DFT results

According to PET-OMat-S (machine-learned potential), VMo3N4 [P-6m2] (+3.6% shear strain between [0001] and [1-100]) has an elastic strain energy of 9.111 meV per atom and a stress in shear of 8.243 GPa.
According to LDA, Cu3TaS3Te [R3m] (+3.38% shear strain between [0001] and [1-100]) has an elastic strain energy of 2.833 meV per atom and a stress in shear of 1.303 GPa.